Relaxed structures from a DFT study of interstitial H near the interface of SiO2 on relaxed Si0.25Ge0.75(001)

They can include metastable forms and reference structures, such as a clean host or a free molecule. Learned potentials proposed many of the starting structures, and made any amorphous part.

A periodic cell (Ge70H5O72Si66, net moment 1 μB), relaxed in r2SCAN:
213
Lattice="11.2212 0 0 0 11.2212 0 0.0683 0.5976 30.4881" pbc="T T T"
O 11.209 0.377 0.443
O 3.677 11.113 0.447
Ge 6.775 1.154 0.514
H 9.853 2.748 0.489
Ge 1.702 7.324 0.525
O 5.469 9.275 0.471
Si 9.525 4.196 0.557
Si 4.937 4.837 0.705
Si 6.809 6.418 0.707
Si 1.043 1.559 0.869
Si 10.163 10.408 0.866
Si 2.852 0.397 1.801
Si 5.984 8.384 1.758
Ge 5.759 2.929 1.919
Ge 3.042 5.805 1.896
Ge 0.18 8.64 1.96
Ge 8.438 0.212 2.083
Ge 8.515 5.583 2.184
Ge 0.093 3.053 2.389
Ge 4.266 1.604 3.332
Ge 4.385 7.296 3.304
Ge 1.658 10.043 3.305
Ge 9.957 7.191 3.359
Ge 7.143 9.833 3.355
Ge 1.679 4.472 3.484
Ge 9.797 1.61 3.588
Ge 7.112 4.204 3.554
Ge 5.672 0.092 4.709
Ge 0.129 0.123 4.776
Si 2.984 2.987 4.833
Ge 0.133 5.811 4.82
Ge 5.673 5.759 4.778
Si 2.986 8.646 4.754
Si 8.575 8.553 4.792
Si 8.502 2.966 5.014
Ge 7.072 1.5 6.21
Ge 1.528 1.591 6.159
Si 4.313 4.372 6.211
Si 9.946 4.39 6.22
Ge 7.15 7.164 6.153
Ge 1.558 7.254 6.157
Si 9.935 9.94 6.165
Si 4.307 9.982 6.171
Ge 5.708 8.59 7.543
Ge 2.924 0.153 7.574
Ge 0.105 2.978 7.581
Ge 5.688 2.962 7.6
Ge 2.908 5.775 7.568
Ge 8.539 5.766 7.597
Ge 0.104 8.599 7.594
Ge 8.538 11.326 7.569
Ge 4.272 1.583 9.034
Ge 9.909 1.563 8.993
Ge 7.137 4.338 9.018
Ge 1.51 4.364 9.008
Ge 4.295 7.199 8.988
Ge 9.898 7.199 9.026
Ge 1.521 9.98 9.028
Ge 7.118 9.953 9.003
Si 2.9 2.996 10.412
Si 8.541 2.957 10.398
Ge 0.056 5.733 10.412
Ge 5.672 5.752 10.392
Si 2.918 8.579 10.406
Si 8.49 8.589 10.405
Ge 0.082 11.375 10.433
Ge 5.699 11.371 10.415
Ge 1.512 1.615 11.812
Ge 7.139 1.594 11.799
Si 9.88 4.324 11.791
Si 4.263 4.367 11.777
Ge 1.501 7.153 11.767
Ge 7.082 7.185 11.782
Si 4.293 9.96 11.768
Si 9.857 9.96 11.753
Ge 8.471 5.72 13.149
Ge 11.222 8.535 13.097
Ge 0.064 3.004 13.236
Ge 5.701 3.046 13.163
Ge 2.864 5.707 13.211
Ge 5.632 8.568 13.203
Ge 2.95 11.38 13.158
Ge 8.528 11.357 13.197
Ge 1.424 9.956 14.423
Ge 4.378 1.601 14.58
Ge 9.873 1.599 14.646
Ge 9.868 7.088 14.568
Ge 4.167 7.184 14.635
Ge 7.124 9.917 14.595
Ge 1.481 4.34 14.743
Ge 7.035 4.459 14.678
Si 2.691 8.59 15.921
Si 2.913 2.857 16.044
Si 8.446 3.014 15.989
Si 8.533 8.518 15.954
Ge 0.109 11.339 15.959
Ge 5.787 11.363 16.006
Ge 5.586 5.908 16.129
Ge 0.044 5.812 16.153
Ge 3.8 10.363 17.03
Si 2.068 0.845 17.126
Si 10.328 9.519 17.132
Si 0.856 7.842 17.26
Si 7.225 1.558 17.352
Si 4.283 4.291 17.372
Si 7.055 7.378 17.43
Ge 9.908 4.199 17.496
H 10.919 3.151 17.985
O 8.433 0.92 18.3
O 7.702 6.243 18.392
O 3.293 5.102 18.451
O 6.476 8.532 18.463
H 3.995 10.011 18.498
Si 5.553 2.67 18.56
O 9.909 9.963 18.669
O 1.884 0.777 18.787
O 1.041 7.718 18.912
O 4.385 1.603 19.02
Si 8.863 5.496 19.227
Si 8.999 11.09 19.395
O 0.87 5.214 19.579
Si 2.926 1.593 19.723
Si 2.366 4.634 19.697
O 9.928 6.629 19.716
O 2.268 3.051 19.773
O 6.24 3.196 19.931
Si 0.308 6.694 19.93
Si 6.624 9.164 19.952
O 7.684 10.378 20.024
O 9.919 0.621 20.519
O 8.149 4.861 20.548
O 5.176 9.707 20.476
Si 6.695 4.298 21.002
O 5.557 5.45 21.034
O 7.107 8.031 21.023
O 2.956 5.126 21.105
O 3.126 1.051 21.216
O 3.916 7.527 21.227
O 0.625 7.083 21.455
Si 4.178 5.993 21.667
Si 4.355 9.01 21.701
Si 10.496 11.461 21.996
O 3.054 9.848 22.145
O 10.033 9.928 22.192
O 0.887 11.489 22.225
O 6.814 3.538 22.41
Si 2.497 11.36 22.383
Si 6.861 8.035 22.63
O 5.446 8.805 22.907
Si 0.374 6.784 23.016
O 9.803 1.191 23.103
O 6.841 6.519 23.174
O 10.879 5.357 23.297
O 4.135 5.84 23.274
O 8.032 8.785 23.412
Si 9.599 9.1 23.497
O 10.556 7.835 23.631
O 3.049 0.612 23.83
O 1.775 6.899 23.793
Si 6.473 3.084 23.918
O 5.087 2.269 24.029
Si 9.215 1.9 24.434
O 7.61 2.04 24.388
Si 3.115 6.304 24.446
O 9.818 3.375 24.52
Si 10.046 4.949 24.63
Si 7.067 5.939 24.676
O 6.415 4.454 24.799
O 8.666 5.771 24.843
O 9.765 9.944 24.824
Si 4.016 1.396 24.87
O 3.81 7.48 25.307
O 2.794 5.023 25.359
O 3.09 2.426 25.7
O 6.394 7.023 25.699
O 9.606 1.089 25.781
O 10.959 5.242 25.925
O 4.75 11.64 25.952
Si 10.182 10.828 26.063
O 0.578 10.865 26.185
Si 3.151 3.866 26.414
Si 5.024 7.644 26.364
O 5.093 9.195 26.83
O 4.587 4.132 27.1
Si 4.485 10.654 27.227
O 9.589 10.128 27.403
Si 10.715 5.25 27.513
O 2.881 10.633 27.451
O 2.105 3.87 27.619
Si 1.362 11.117 27.584
O 4.69 6.741 27.671
O 9.236 5.857 27.827
O 1.13 1.447 27.946
O 6.759 5.129 27.955
O 10.858 3.74 28.142
Si 5.16 5.251 28.108
O 0.6 6.267 28.144
Si 1.053 2.978 28.434
O 0.644 10.194 28.712
O 5.115 11.158 28.654
Si 7.969 5.736 28.82
Si 10.309 9.71 28.792
O 10.325 8.142 29.165
O 4.673 5.005 29.63
Si 0.199 6.985 29.552
O 7.45 7.085 29.609
H 7.556 2.312 29.776
O 1.452 3.001 29.997
O 8.337 4.682 29.98
O 9.529 10.489 29.969
Si 5.198 11.318 30.29
O 10.723 5.788 30.403
H 2.746 8.904 30.361

A periodic cell (Ge70H5O72Si66, charge +1), relaxed in r2SCAN:
213
Lattice="11.2212 0 0 0 11.2212 0 0.0683 0.5976 30.4881" pbc="T T T"
O 10.674 5.492 0.053
O 11.157 0.334 0.362
Ge 1.715 7.422 0.448
O 5.499 9.266 0.407
O 3.679 11.056 0.423
Ge 6.738 1.164 0.476
Si 9.546 4.573 0.726
Si 4.857 4.795 0.68
Si 6.723 6.378 0.697
Si 1.072 1.414 0.815
Si 10.117 10.368 0.819
H 10.354 3.291 1.103
Si 5.939 8.366 1.71
Si 2.858 0.307 1.785
Ge 2.98 5.83 1.821
Ge 5.708 2.91 1.903
Ge 0.145 8.636 1.93
Ge 8.377 0.164 2.026
Ge 8.362 5.728 2.319
Ge 0.12 2.799 2.439
Ge 4.211 1.586 3.311
Ge 4.337 7.275 3.272
Ge 7.074 9.815 3.33
Ge 1.62 10.007 3.303
Ge 1.569 4.505 3.38
Ge 9.914 7.27 3.4
Ge 9.679 1.514 3.606
Ge 7.038 4.164 3.567
Si 2.944 8.614 4.744
Ge 5.616 11.302 4.694
Ge 0.091 0.094 4.783
Si 2.881 2.988 4.763
Ge 5.61 5.744 4.77
Ge 0.054 5.804 4.802
Si 8.51 8.593 4.812
Si 8.446 2.945 5.016
Ge 1.477 1.589 6.146
Ge 1.51 7.228 6.141
Ge 7.097 7.155 6.141
Ge 7.013 1.478 6.207
Si 4.225 4.361 6.171
Si 9.894 4.372 6.212
Si 9.882 9.944 6.183
Si 4.259 9.963 6.156
Ge 5.662 8.581 7.537
Ge 0.059 2.971 7.577
Ge 5.613 2.952 7.567
Ge 2.855 5.76 7.562
Ge 8.488 5.756 7.583
Ge 0.058 8.581 7.581
Ge 8.491 11.329 7.581
Ge 2.881 11.365 7.554
Ge 4.227 1.57 9.022
Ge 9.866 1.561 8.994
Ge 7.077 4.326 8.99
Ge 1.467 4.353 9.006
Ge 4.252 7.186 8.976
Ge 9.855 7.182 9.016
Ge 7.075 9.94 8.999
Ge 1.478 9.969 9.009
Si 2.862 2.985 10.403
Si 8.492 2.956 10.382
Ge 5.633 5.744 10.379
Ge 11.239 5.726 10.407
Si 2.88 8.573 10.39
Si 8.454 8.577 10.395
Ge 0.045 11.366 10.422
Ge 5.662 11.365 10.406
Si 9.824 9.951 11.742
Ge 1.479 1.605 11.802
Ge 7.104 1.589 11.79
Si 9.839 4.316 11.778
Si 4.231 4.357 11.767
Ge 1.47 7.147 11.758
Ge 7.048 7.173 11.771
Si 4.257 9.951 11.755
Ge 8.439 5.713 13.14
Ge 11.194 8.53 13.088
Ge 2.922 11.375 13.148
Ge 0.033 2.998 13.22
Ge 5.672 3.043 13.157
Ge 2.84 5.704 13.202
Ge 5.602 8.562 13.188
Ge 8.5 11.354 13.185
Ge 1.401 9.95 14.413
Ge 4.352 1.596 14.572
Ge 9.851 1.593 14.636
Ge 9.844 7.077 14.553
Ge 4.149 7.177 14.629
Ge 7.096 9.911 14.579
Ge 1.457 4.333 14.727
Ge 7.011 4.455 14.676
Si 8.512 8.514 15.932
Si 2.673 8.587 15.908
Ge 0.09 11.336 15.948
Si 2.893 2.859 16.036
Si 8.434 3.015 15.98
Ge 5.765 11.358 15.993
Ge 11.247 5.806 16.135
Ge 5.571 5.908 16.133
Ge 3.779 10.36 17.023
Si 2.048 0.847 17.117
Si 10.312 9.505 17.106
Si 0.842 7.832 17.243
Si 7.217 1.55 17.332
Si 4.27 4.288 17.372
Si 7.055 7.377 17.429
Ge 9.906 4.196 17.488
H 10.925 3.148 17.961
O 8.431 0.899 18.26
O 7.724 6.25 18.383
Si 5.55 2.661 18.544
O 3.296 5.088 18.471
O 6.484 8.532 18.462
H 3.982 10.005 18.491
O 9.89 9.933 18.644
O 1.866 0.791 18.775
O 1.034 7.71 18.891
O 4.372 1.599 18.982
Si 8.878 5.496 19.225
Si 9.002 11.08 19.364
O 0.885 5.221 19.619
Si 2.925 1.587 19.711
Si 2.377 4.629 19.728
O 9.94 6.619 19.74
O 2.275 3.046 19.806
O 6.234 3.179 19.918
Si 0.321 6.706 19.943
Si 6.641 9.163 19.951
O 7.688 10.388 20.017
O 9.952 0.616 20.457
O 8.158 4.837 20.529
O 5.193 9.692 20.486
Si 6.704 4.278 20.986
O 5.578 5.44 21.021
O 7.145 8.03 21.015
O 2.977 5.123 21.132
O 3.158 1.013 21.186
O 3.951 7.514 21.275
O 0.659 7.149 21.452
Si 4.213 5.975 21.688
Si 4.397 8.999 21.728
Si 10.526 11.46 21.935
O 10.026 9.94 22.147
O 3.098 9.835 22.183
O 0.914 11.458 22.187
O 6.818 3.521 22.396
Si 2.524 11.347 22.366
Si 6.914 8.018 22.623
O 5.51 8.804 22.92
O 9.852 1.221 23.025
Si 0.468 6.87 23.026
O 6.867 6.498 23.164
O 10.968 5.452 23.316
O 4.199 5.796 23.297
O 8.114 8.71 23.414
Si 9.652 9.135 23.484
O 10.708 7.955 23.684
O 3.061 0.643 23.806
O 1.886 6.946 23.779
Si 6.521 3.07 23.911
O 5.118 2.288 24.065
Si 9.262 1.943 24.341
O 7.649 1.997 24.343
O 9.785 3.449 24.352
Si 3.176 6.275 24.459
Si 10.097 4.988 24.597
Si 7.147 5.936 24.66
O 6.543 4.434 24.807
O 8.751 5.854 24.832
O 9.747 10.059 24.77
Si 4.036 1.391 24.859
O 2.773 4.991 25.342
O 3.89 7.388 25.386
O 9.739 1.215 25.711
O 3.114 2.4 25.724
O 6.49 6.992 25.719
O 10.981 5.145 25.942
O 4.755 11.595 25.916
Si 10.228 10.927 25.997
O 0.624 10.882 26.147
Si 3.176 3.855 26.402
Si 5.129 7.598 26.4
O 5.166 9.16 26.837
O 4.629 4.151 27.045
Si 4.513 10.608 27.189
O 9.591 10.275 27.343
O 2.909 10.528 27.422
Si 10.737 5.148 27.523
Si 1.416 11.089 27.545
O 2.174 3.868 27.653
O 4.89 6.714 27.745
O 1.275 1.42 27.947
O 9.244 5.707 27.859
Si 5.204 5.174 28.142
O 10.916 3.652 28.166
O 6.793 4.869 28.167
O 0.598 6.175 28.182
Si 1.135 2.939 28.44
O 5.12 11.163 28.612
Si 10.297 9.76 28.697
O 0.64 10.22 28.68
Si 8.036 5.55 28.91
O 10.326 8.167 28.942
Si 0.223 7.098 29.459
O 4.582 4.935 29.62
H 7.526 2.331 29.748
O 7.517 6.914 29.666
O 9.495 10.43 29.928
O 1.478 2.964 30.025
O 8.594 4.569 30.102
Si 5.2 11.306 30.24
H 2.786 9.043 30.408

A periodic cell (Ge70H5O72Si66, charge +1), relaxed in r2SCAN:
213
Lattice="11.2212 0 0 0 11.2212 0 0.0683 0.5976 30.4881" pbc="T T T"
O 10.573 5.586 0.122
O 0.019 0.242 0.445
Ge 6.687 1.173 0.483
Ge 1.688 7.41 0.464
O 5.306 9.343 0.514
O 3.543 11.179 0.472
Si 0.693 1.671 0.702
Si 4.796 4.816 0.693
Si 6.65 6.409 0.695
Si 9.57 4.571 0.892
Si 10.093 10.329 0.857
H 1.954 1.383 1.652
Si 5.869 8.378 1.72
Ge 5.712 2.947 1.91
Ge 2.922 5.811 1.859
Si 2.983 0.218 1.998
Ge 8.344 0.172 2.026
Ge 0.104 8.59 1.953
Ge 10.933 3.129 2.17
Ge 8.26 5.811 2.329
Ge 1.493 4.396 3.324
Ge 4.316 7.242 3.293
Ge 7.071 9.794 3.33
Ge 1.551 9.966 3.341
Ge 4.31 1.612 3.401
Ge 9.878 7.249 3.444
Ge 9.693 1.561 3.539
Ge 7.032 4.195 3.593
Ge 5.663 11.277 4.748
Ge 0.054 0.135 4.768
Si 2.851 2.981 4.762
Ge 5.582 5.732 4.806
Ge 0.053 5.757 4.788
Si 2.94 8.6 4.759
Si 8.501 8.598 4.839
Si 8.447 2.937 5.002
Ge 1.488 7.208 6.135
Ge 7.034 1.486 6.234
Ge 1.461 1.585 6.151
Si 4.189 4.352 6.184
Si 9.879 4.366 6.217
Ge 7.078 7.156 6.155
Si 4.248 9.959 6.172
Si 9.871 9.968 6.187
Ge 0.047 2.972 7.585
Ge 5.599 2.951 7.572
Ge 2.835 5.76 7.577
Ge 8.476 5.754 7.589
Ge 0.044 8.583 7.572
Ge 5.65 8.579 7.555
Ge 8.496 11.337 7.61
Ge 2.865 11.364 7.562
Ge 4.218 1.567 9.028
Ge 9.869 1.566 9.018
Ge 7.066 4.325 8.996
Ge 1.452 4.352 9.019
Ge 4.24 7.182 8.989
Ge 9.845 7.186 9.016
Ge 7.067 9.942 9.011
Ge 1.468 9.961 9.013
Si 2.856 2.986 10.411
Si 8.484 2.96 10.393
Ge 5.627 5.742 10.39
Ge 11.227 5.731 10.415
Si 2.872 8.573 10.4
Si 8.448 8.578 10.403
Ge 0.046 11.363 10.434
Ge 5.654 11.367 10.416
Ge 1.479 1.604 11.813
Ge 7.097 1.592 11.8
Si 9.831 4.321 11.789
Si 4.225 4.358 11.777
Ge 1.464 7.148 11.767
Ge 7.043 7.174 11.779
Si 4.25 9.953 11.765
Si 9.819 9.952 11.751
Ge 11.192 8.534 13.096
Ge 0.031 3.001 13.227
Ge 5.668 3.046 13.169
Ge 2.837 5.707 13.211
Ge 8.434 5.717 13.153
Ge 5.6 8.564 13.196
Ge 2.922 11.38 13.161
Ge 8.497 11.359 13.193
Ge 1.4 9.954 14.422
Ge 4.352 1.601 14.588
Ge 9.851 1.597 14.644
Ge 9.845 7.081 14.56
Ge 4.149 7.18 14.637
Ge 7.095 9.915 14.585
Ge 1.457 4.336 14.736
Ge 7.007 4.457 14.689
Si 8.519 8.522 15.933
Si 2.674 8.592 15.916
Si 8.437 3.02 15.992
Ge 0.093 11.342 15.957
Ge 5.767 11.36 16.004
Si 2.895 2.867 16.052
Ge 11.25 5.812 16.142
Ge 5.571 5.915 16.145
Ge 3.779 10.364 17.033
Si 2.051 0.854 17.13
Si 10.318 9.509 17.113
Si 7.221 1.551 17.34
Si 0.846 7.835 17.253
Si 4.271 4.298 17.391
Si 7.064 7.388 17.427
Ge 9.909 4.207 17.499
H 10.928 3.162 17.977
O 8.433 0.901 18.274
O 7.737 6.274 18.392
O 6.493 8.557 18.446
O 3.298 5.087 18.5
H 3.979 10.006 18.501
Si 5.559 2.669 18.55
O 9.902 9.939 18.652
O 1.872 0.797 18.789
O 1.042 7.717 18.9
O 4.373 1.616 18.988
Si 8.889 5.516 19.233
Si 9.016 11.086 19.374
Si 2.932 1.595 19.724
O 0.892 5.236 19.659
O 2.269 3.048 19.835
Si 2.379 4.631 19.759
O 9.95 6.635 19.76
O 6.256 3.174 19.923
Si 6.653 9.168 19.942
Si 0.331 6.725 19.966
O 7.711 10.383 20.035
O 9.972 0.627 20.46
O 8.169 4.85 20.532
O 5.21 9.704 20.48
Si 6.721 4.278 20.989
O 5.583 5.428 21.025
O 7.138 8.007 20.985
O 3.186 1.015 21.194
O 2.985 5.118 21.165
O 3.964 7.515 21.232
O 0.669 7.192 21.471
Si 4.225 5.986 21.686
Si 4.41 8.994 21.709
Si 10.556 11.479 21.937
O 3.114 9.827 22.175
O 10.038 9.968 22.16
O 0.944 11.458 22.187
O 6.856 3.519 22.397
Si 2.553 11.342 22.369
Si 6.92 7.99 22.593
O 5.519 8.777 22.901
O 9.906 1.257 23.025
O 6.882 6.475 23.146
Si 0.498 6.93 23.05
O 11.008 5.508 23.345
O 4.228 5.862 23.3
O 8.13 8.676 23.365
Si 9.645 9.154 23.484
O 10.743 8.017 23.72
O 3.101 0.624 23.812
O 1.922 7.015 23.795
Si 6.568 3.065 23.912
O 5.194 2.233 24.05
O 7.726 2.035 24.363
Si 9.336 1.975 24.352
O 9.883 3.472 24.378
Si 3.207 6.325 24.468
Si 10.134 5.025 24.614
Si 7.159 5.931 24.649
O 6.547 4.432 24.805
O 8.76 5.848 24.82
O 9.63 10.084 24.772
Si 4.085 1.379 24.854
O 2.803 5.018 25.316
O 3.919 7.403 25.439
O 9.816 1.232 25.714
O 3.181 2.434 25.675
O 6.517 6.998 25.705
O 4.769 11.595 25.948
O 10.981 5.227 25.975
Si 10.208 10.914 25.984
O 0.602 10.762 26.091
Si 3.221 3.881 26.365
Si 5.18 7.601 26.43
O 5.22 9.165 26.879
O 4.651 4.184 27.052
Si 4.504 10.591 27.201
O 2.897 10.44 27.349
O 9.574 10.308 27.352
Si 1.415 11.026 27.467
O 2.18 3.862 27.584
Si 10.715 5.119 27.551
O 1.307 1.384 27.773
O 4.988 6.715 27.78
O 9.217 5.623 27.925
O 10.909 3.575 28.07
Si 5.224 5.164 28.191
Si 1.142 2.886 28.295
O 6.79 4.774 28.32
O 0.571 6.096 28.281
Si 10.303 9.77 28.685
O 0.641 10.244 28.66
O 4.999 11.176 28.662
O 10.337 8.173 28.885
Si 8.055 5.463 29.032
Si 0.174 7.091 29.498
O 4.511 4.951 29.634
H 7.449 2.306 29.725
O 7.526 6.862 29.715
O 1.472 2.869 29.891
O 9.516 10.427 29.933
O 8.654 4.515 30.23
Si 5.077 11.365 30.285
H 2.75 9.049 30.444

A periodic cell (Ge70H5O72Si66, net moment 1 μB), relaxed in r2SCAN:
213
Lattice="11.2212 0 0 0 11.2212 0 0.0683 0.5976 30.4881" pbc="T T T"
H 2.699 8.474 0.008
O 10.56 5.617 0.081
O 11.114 0.309 0.382
H 2.046 4.469 0.436
O 5.394 9.3 0.438
Ge 6.674 1.179 0.505
Ge 1.648 7.471 0.474
O 3.58 11.111 0.455
Si 4.866 4.817 0.699
Si 6.715 6.386 0.709
Si 0.966 1.472 0.809
Si 10.065 10.358 0.842
Si 9.66 4.512 0.867
Ge 2.659 5.475 1.473
Si 5.883 8.361 1.691
Si 2.76 0.374 1.824
Ge 5.683 2.936 1.946
Ge 8.324 0.174 2.037
Ge 0.095 8.65 1.982
Ge 11.056 3.04 2.103
Ge 8.328 5.743 2.316
Ge 4.169 1.607 3.331
Ge 4.302 7.256 3.264
Ge 7.025 9.808 3.328
Ge 1.583 10.031 3.326
Ge 1.443 4.401 3.365
Ge 9.861 7.268 3.429
Ge 9.703 1.594 3.499
Ge 7.028 4.192 3.591
Ge 0.032 0.144 4.744
Si 2.918 8.613 4.736
Ge 5.579 11.306 4.693
Si 2.827 3.003 4.767
Ge 5.561 5.737 4.776
Ge 0.03 5.791 4.794
Si 8.469 8.608 4.823
Si 8.447 2.936 4.988
Ge 1.432 1.595 6.139
Ge 1.477 7.228 6.129
Ge 7.053 7.166 6.14
Ge 6.997 1.488 6.188
Si 4.176 4.362 6.175
Si 9.862 4.378 6.209
Si 4.226 9.969 6.158
Si 9.851 9.982 6.166
Ge 2.843 0.156 7.548
Ge 5.63 8.592 7.54
Ge 0.031 2.984 7.577
Ge 5.591 2.96 7.553
Ge 2.822 5.774 7.565
Ge 8.455 5.762 7.577
Ge 0.027 8.601 7.558
Ge 8.461 11.345 7.58
Ge 4.204 1.58 9.011
Ge 9.839 1.575 8.995
Ge 7.049 4.333 8.987
Ge 1.44 4.363 9.008
Ge 4.223 7.197 8.979
Ge 9.83 7.198 9.001
Ge 1.45 9.976 9.003
Ge 7.051 9.952 8.998
Si 2.846 2.997 10.401
Si 8.469 2.97 10.384
Ge 11.214 5.742 10.403
Ge 5.61 5.753 10.378
Si 2.855 8.586 10.391
Si 8.434 8.589 10.392
Ge 0.022 11.377 10.417
Ge 5.637 11.377 10.403
Si 9.805 9.962 11.742
Ge 1.463 1.613 11.797
Ge 7.082 1.6 11.79
Si 9.819 4.33 11.778
Si 4.213 4.369 11.77
Ge 1.45 7.159 11.758
Ge 7.03 7.182 11.768
Si 4.236 9.964 11.756
Ge 8.422 5.726 13.144
Ge 11.18 8.546 13.088
Ge 11.242 3.011 13.217
Ge 5.657 3.056 13.162
Ge 2.825 5.718 13.204
Ge 5.588 8.574 13.186
Ge 2.906 11.39 13.151
Ge 8.483 11.368 13.184
Ge 1.39 9.962 14.417
Ge 4.339 1.61 14.58
Ge 9.842 1.604 14.635
Ge 9.835 7.09 14.551
Ge 4.14 7.19 14.633
Ge 7.084 9.923 14.578
Ge 1.448 4.344 14.728
Ge 6.998 4.464 14.684
Si 8.509 8.53 15.928
Si 2.664 8.6 15.914
Si 2.885 2.877 16.049
Si 8.43 3.025 15.986
Ge 0.084 11.351 15.954
Ge 5.757 11.369 15.998
Ge 11.242 5.821 16.134
Ge 5.564 5.925 16.143
Ge 3.77 10.373 17.031
Si 2.041 0.864 17.127
Si 10.312 9.513 17.106
Si 7.218 1.554 17.336
Si 0.838 7.839 17.253
Si 4.267 4.305 17.389
Si 7.062 7.394 17.426
Ge 9.905 4.214 17.491
H 10.926 3.17 17.97
O 8.427 0.902 18.275
O 7.743 6.283 18.392
Si 5.557 2.675 18.543
O 3.303 5.087 18.513
O 6.495 8.559 18.454
H 3.971 10.015 18.5
O 9.895 9.937 18.648
O 1.865 0.81 18.788
O 1.035 7.717 18.902
O 4.37 1.62 18.976
Si 8.89 5.516 19.231
Si 9.016 11.087 19.372
Si 2.934 1.596 19.721
O 0.899 5.237 19.672
Si 2.387 4.633 19.773
O 9.952 6.629 19.771
O 2.277 3.05 19.856
O 6.245 3.178 19.922
Si 0.333 6.727 19.975
Si 6.662 9.166 19.951
O 7.714 10.386 20.042
O 9.982 0.627 20.45
O 8.166 4.845 20.526
O 5.218 9.696 20.496
Si 6.722 4.273 20.992
O 5.588 5.427 21.038
O 7.156 8.006 20.99
O 3.201 1.001 21.183
O 2.991 5.123 21.179
O 3.975 7.512 21.269
O 0.675 7.2 21.477
Si 4.233 5.979 21.711
Si 4.43 8.992 21.735
Si 10.57 11.483 21.928
O 3.139 9.831 22.203
O 10.045 9.977 22.16
O 0.96 11.454 22.173
O 6.861 3.508 22.394
Si 2.568 11.346 22.373
Si 6.949 7.981 22.601
O 5.551 8.775 22.916
O 9.931 1.275 23.006
O 6.912 6.465 23.148
Si 0.521 6.944 23.062
O 4.242 5.835 23.323
O 11.021 5.531 23.363
O 8.166 8.659 23.369
Si 9.67 9.168 23.495
O 10.79 8.052 23.733
O 3.105 0.653 23.807
O 1.952 7.01 23.793
Si 6.589 3.059 23.915
O 5.211 2.238 24.062
O 7.744 2.017 24.349
Si 9.356 1.986 24.336
O 9.866 3.494 24.341
Si 3.224 6.316 24.491
Si 10.156 5.031 24.635
Si 7.192 5.934 24.66
O 6.596 4.428 24.805
O 8.793 5.874 24.847
O 9.635 10.112 24.77
Si 4.092 1.392 24.863
O 2.809 5.029 25.358
O 3.941 7.406 25.439
O 9.86 1.258 25.694
O 3.195 2.452 25.679
O 6.536 7.008 25.695
O 4.764 11.589 25.942
O 11.021 5.178 25.987
Si 10.227 10.936 25.987
O 0.616 10.748 26.093
Si 3.245 3.885 26.403
Si 5.201 7.604 26.435
O 5.231 9.168 26.874
O 4.699 4.185 27.037
Si 4.512 10.593 27.21
O 2.905 10.434 27.363
O 9.572 10.359 27.352
Si 1.423 11.034 27.475
O 2.237 3.851 27.642
Si 10.783 5.115 27.576
O 1.324 1.396 27.731
O 5.025 6.706 27.774
O 9.284 5.628 27.926
O 10.979 3.592 28.135
O 6.875 4.782 28.245
Si 5.302 5.155 28.175
O 0.624 6.134 28.268
Si 1.198 2.866 28.366
O 5.033 11.184 28.647
Si 10.292 9.786 28.681
O 0.63 10.272 28.668
O 10.335 8.183 28.806
Si 8.115 5.454 29.024
Si 0.177 7.133 29.473
O 4.647 4.92 29.631
O 7.554 6.84 29.708
H 7.437 2.336 29.758
O 1.569 2.765 29.924
O 9.485 10.381 29.943
O 8.698 4.493 30.215
Si 5.102 11.348 30.283
